{"formula": "Cu2GeTe3", "sg": "Imm2", "xc": "DFT-PBEsol", "elastic-constant Debye temperature TD [K]": 218.7}
{"formula": "Lu₃HfPd₄", "sg": "No. 8", "case": "+1.6% [001] uniaxial strain, lateral dimensions fixed", "xc": "MGGAC", "electronic density of states near the Fermi level (within about 0.2 eV) [states/eV per atom]": 0.567}
{"formula": "FrRbKH3", "sg": "C2/m", "xc": "WC", "theoretical Eg [eV]": 2.20}
{"formula": "Ni₃InAl₂", "sg": "No. 123", "xc": "SCAN+rVV10", "electronic density of states near the Fermi level (within about 0.2 eV) [states/eV per atom]": 0.346}